- rhombohedral Zr<sub>5</sub>C<sub>3</sub>N<sub>2</sub> in R-3m: PBEsol mass per unit volume 6.98 g/cc, energy above the convex hull of competing phases 9 meV atom⁻¹, DOS at E<sub>F</sub> 0.22 per eV per atom
- tetragonal Ca<sub>2</sub>NiScPO<sub>3</sub> in P4/nmm: r²SCAN mass per unit volume 3.84 g/cc, energy above the convex hull of competing phases 101 meV atom⁻¹, energy of cohesion 5.70 eV atom⁻¹, DOS at E<sub>F</sub> 0.17 per eV per atom
- orthorhombic LuAP: r²SCAN mass per unit volume 8.37 g/cc, energy above the convex hull of competing phases 8 meV atom⁻¹, energy of cohesion 6.90 eV atom⁻¹ [observed: density = 8.3 g/cm³ (perovskite, single crystal, Ce-activated)]
- ScMgB in P-3m1: r2SCAN+rVV10 mass per unit volume 2.67 g/cc, energy above the convex hull of competing phases 20 meV atom⁻¹, energy of cohesion 4.56 eV atom⁻¹, DOS at E<sub>F</sub> 0.65 per eV per atom
- cubic RuCuZn<sub>2</sub> in Fm-3m: r²SCAN mass per unit volume 9.53 g/cc, energy above the convex hull of competing phases 85 meV atom⁻¹, energy of cohesion 3.34 eV atom⁻¹, DOS at E<sub>F</sub> 0.25 per eV per atom
- hcp technetium in P6<sub>3</sub>/mmc: r²SCAN mass per unit volume 11.45 g/cc, energy above the convex hull of competing phases 0 meV atom⁻¹, energy of cohesion 6.26 eV atom⁻¹, DOS at E<sub>F</sub> 0.90 per eV per atom [observed: density = 11.487 g/cm³ (293 K, x-ray data), cohesive energy = 6.85 eV per atom (0 K)]
- tetragonal CuIn<sub>3</sub>Sb<sub>2</sub>Te<sub>2</sub> in P-4m2: r2SCAN+rVV10 mass per unit volume 5.84 g/cc, energy above the convex hull of competing phases 13 meV atom⁻¹, energy of cohesion 3.09 eV atom⁻¹
- monoclinic Sc<sub>2</sub>Hf<sub>3</sub>N<sub>4</sub> in C2/m: r²SCAN mass per unit volume 9.83 g/cc, energy above the convex hull of competing phases 77 meV atom⁻¹, energy of cohesion 7.00 eV atom⁻¹, DOS at E<sub>F</sub> 0.34 per eV per atom
- tetragonal Ca<sub>2</sub>LaGeN in P4/mmm: r2SCAN+rVV10 mass per unit volume 4.44 g/cc, energy above the convex hull of competing phases -26 meV atom⁻¹, energy of cohesion 4.61 eV atom⁻¹, DOS at E<sub>F</sub> 0.02 per eV per atom
- LiReO3 in R3c: r2SCAN+rVV10 mass per unit volume 8.08 g/cc, energy above the convex hull of competing phases 51 meV atom⁻¹, energy of cohesion 5.53 eV atom⁻¹, DOS at E<sub>F</sub> 0.41 per eV per atom
- Pr4Mg3Ru2 in P2/m: r²SCAN mass per unit volume 5.68 g/cc, energy above the convex hull of competing phases 50 meV atom⁻¹, DOS at E<sub>F</sub> 0.86 per eV per atom
- orthorhombic CuHg<sub>2</sub>Te<sub>3</sub> in Imm2: r²SCAN mass per unit volume 7.49 g/cc, energy above the convex hull of competing phases 25 meV atom⁻¹, energy of cohesion 2.08 eV atom⁻¹, DOS at E<sub>F</sub> 0.46 per eV per atom
- hexagonal SrCu<sub>3</sub>Si<sub>2</sub> in P6/mmm: r²SCAN mass per unit volume 5.77 g/cc, energy above the convex hull of competing phases 184 meV atom⁻¹, energy of cohesion 3.95 eV atom⁻¹, DOS at E<sub>F</sub> 0.36 per eV per atom
- orthorhombic Sr<sub>3</sub>CuAu<sub>2</sub> in Cmcm: r2SCAN+rVV10 mass per unit volume 6.99 g/cc, energy above the convex hull of competing phases 20 meV atom⁻¹, energy of cohesion 3.46 eV atom⁻¹, DOS at E<sub>F</sub> 0.57 per eV per atom
- LiCu7In8Te16 in I-4: HSEsol mass per unit volume 5.96 g/cc, energy above the convex hull of competing phases 2 meV atom⁻¹
- orthorhombic Ra<sub>3</sub>LaMn<sub>2</sub>O<sub>8</sub> in Amm2: r²SCAN mass per unit volume 8.12 g/cc, energy above the convex hull of competing phases 39 meV atom⁻¹, energy of cohesion 5.39 eV atom⁻¹, DOS at E<sub>F</sub> 0.04 per eV per atom